First-principles data

Compound	Symmetry	Functional	Result
AgIn2S3Cl	No. 44	DFT-r2SCAN	calculated band gap 1.5 eV
Be4AlAsSe4	No. 160	r2SCAN+rVV10	formation energy -0.8 eV/atom